Computed values

r²SCAN+D3(BJ) predicts that MgAgPt3Si (No. 160) has a theoretical VBM–CBM gap of 0.00 eV.

HSE gives lapieite (CuNiSbS3) (+0.5% biaxial strain in the (001) plane) a theoretical VBM–CBM gap of 1.44 eV.